Calculated properties

Q: What does r2SCAN+rVV10 give for lithium zinc thiophosphate in P4̄2₁m, No. 113?
A: The crystallographic density D_x is 2.64 g/cc, the ΔE vs. competing phases is 23 meV/atom and the crystal binding energy relative to isolated atoms is 3.50 eV/atom.

Q: What does LAK give for ordered Rb₀.₅Na₂.₅P in Immm, No. 71?
A: The crystallographic density D_x is 1.84 g/cc and the ΔE vs. competing phases is 31 meV/atom.

Q: What does GGA-PBE give for Cs₃LiBSe₄ in P1̄, No. 2?
A: The crystallographic density D_x is 3.58 g/cc, the ΔE vs. competing phases is 20 meV/atom and the crystal binding energy relative to isolated atoms is 3.21 eV/atom.

Task: estimate the r2SCAN+U result for Mo₂O₃(PO₄)₂ in P1̄, No. 2.
Answer: crystallographic density D_x 3.72 g/cc and ΔE vs. competing phases 10 meV/atom

Task: estimate the r²SCAN result for K₂NaAlH₅ in Cm, No. 8.
Answer: crystallographic density D_x 1.66 g/cc and crystal binding energy relative to isolated atoms 2.30 eV/atom

Q: What does r²SCAN give for BaPd₅H₆ in P3m1, No. 156?
A: The crystallographic density D_x is 7.97 g/cc, the crystal binding energy relative to isolated atoms is 3.32 eV/atom and the density of states at the Fermi level is 0.25 per eV per atom.

Task: estimate the r²SCAN result for Ca₂PO₃N in Pnma, No. 62.
Answer: crystallographic density D_x 3.33 g/cc, ΔE vs. competing phases -21 meV/atom and crystal binding energy relative to isolated atoms 5.63 eV/atom

Task: estimate the GGA-PBE result for RhZrTe in F-43m.
Answer: crystallographic density D_x 8.23 g/cc, ΔE vs. competing phases 184 meV/atom, crystal binding energy relative to isolated atoms 5.43 eV/atom and density of states at the Fermi level 1.41 per eV per atom

Q: What does r2SCAN+rVV10 give for SrZr2N2Br4 in P21/m?
A: The crystallographic density D_x is 4.30 g/cc, the ΔE vs. competing phases is 78 meV/atom and the crystal binding energy relative to isolated atoms is 5.30 eV/atom.

Task: estimate the r²SCAN result for CrWF₆ in R3̄, No. 148.
Answer: crystallographic density D_x 5.73 g/cc, ΔE vs. competing phases 146 meV/atom and crystal binding energy relative to isolated atoms 4.76 eV/atom

Q: What does r²SCAN give for Li2MnCl4 in Imma?
A: The crystallographic density D_x is 2.44 g/cc, the ΔE vs. competing phases is -6 meV/atom and the crystal binding energy relative to isolated atoms is 3.54 eV/atom.

Task: estimate the r²SCAN result for ThMnCuGe₂ in P4₂/mmc, No. 131.
Answer: crystallographic density D_x 9.05 g/cc, ΔE vs. competing phases -12 meV/atom, crystal binding energy relative to isolated atoms 4.71 eV/atom and density of states at the Fermi level 0.29 per eV per atom

Task: estimate the rev-vdW-DF2 result for ordered Cs₀.₅Li₀.₅TlCl₃ in P3m1, No. 156.
Answer: crystallographic density D_x 4.54 g/cc and ΔE vs. competing phases 14 meV/atom

Q: What does r²SCAN give for tantalum pentoxide in I4₁/amd, No. 141?
A: The crystallographic density D_x is 7.60 g/cc, the ΔE vs. competing phases is -109 meV/atom and the crystal binding energy relative to isolated atoms is 7.39 eV/atom.
Experiment gives Ta2O5 (phase not stated) a density of 8.311 g/cm³ and a cohesive energy of 7.16 eV per atom (atomization enthalpy at 298 K, from measured heats, thermochemical cycle).

Q: What does r²SCAN give for Cs3SbS2F4 in C2?
A: The crystallographic density D_x is 4.10 g/cc, the ΔE vs. competing phases is 24 meV/atom and the crystal binding energy relative to isolated atoms is 3.58 eV/atom.

Q: What does optB86b-vdW give for PdTeI₄ in P2₁/c, No. 14?
A: The crystallographic density D_x is 5.73 g/cc and the ΔE vs. competing phases is 89 meV/atom.